| compound | case | method | PAW-sphere p spin population of the atom [electrons] |
|---|---|---|---|
| m-hafnium(IV) oxide | zirconium-vacancy pair (Zr_Hf–V_O), charge +1, spin 1/2, on the O site with 3 Hf at a mean 2.08 Å, about C1 symmetry, nucleus: O with 3 Hf at 2.06 to 2.10 Å, 3.62 Å from the atom with the most spin | hybrid DFT (HSE06) | 0.013 |